Computed values

- CuAg4Sn (space group C2/m): r2SCAN mean distance from the Cu site to its 12 nearest neighbours 2.905 Å